First-principles data

hybrid DFT (HSE06) run on TiGe2O6 (P42/mnm, tetragonal) finished: theoretical E_g^dir = 3.27 eV
r2SCAN+U+rVV10 run on WMo2O6 (P42/mnm) finished: incompressibility = 225 GPa
RPBE run on Ti2WIn (P4/mmm, tetragonal), (001) surface finished: energy of adsorption of CO (GGA-RPBE) = -2.825 eV
DFT (r2SCAN) run on TiTaC (P3m1) finished: formation energy per atom = -0.69 eV per atom
DFT (r2SCAN) run on CdAsP (P43212, tetragonal), (001) surface (remark: on (001), C next to Cd, H to P) finished: adsorption energy ΔE_ads of CH4 dissociated into neighboring fragments, calculated with r2SCAN = 1.21 eV
r2SCAN+rVV10 run on Ag2BeSnS4 (I-4, tetragonal), (123) surface (remark: may be polar) finished: surface energy per unit area = 0.70 J/m^2
r2SCAN+rVV10 run on Sr2Cu2ZrSe5 (C2/m) finished: modulus of rigidity = 30 GPa, Young's modulus = 76 GPa
DFT (r2SCAN) run on TiTaRe2 (Fm-3m) finished: incompressibility = 272 GPa
DFT-PBEsol run on HoRuGa3 (Pm-3m, cubic), (110) surface finished: surface energy per unit area = 1.56 J/m^2
DFT (r2SCAN) run on MgAlCrS4 (Imma), (001) surface finished: surface energy per unit area = 0.71 J/m^2
r2SCAN+rVV10 run on Ag3BiSe2S2 (C2, monoclinic) finished: net magnetization = 0.00 μB/atom
DFT (r2SCAN) run on Pd8Ge2P (C2/m, monoclinic) finished: ρ_calc = 10.44 g/cc, energy above the lowest-energy combination of other phases = 19 meV/atom, cohesive energy E_c = 4.47 eV per atom, electronic density of states at the Fermi level N(E_F) = 0.31 per eV per atom
DFT (r2SCAN) run on Bi3AsTe6 (R3m, rhombohedral) finished: mean atomic volume = 34.7 Å3/atom
DFT (r2SCAN) run on CuGa5Se8 (P-42m, tetragonal) finished: net magnetization = 0.00 μB/atom
DFT (r2SCAN) run on Y5Ge6 (Cmmm, orthorhombic), (151) surface finished: work function = 3.68 eV
DFT (r2SCAN) run on SrCoB (P4/nmm) finished: theoretical band gap E_g = 0.00 eV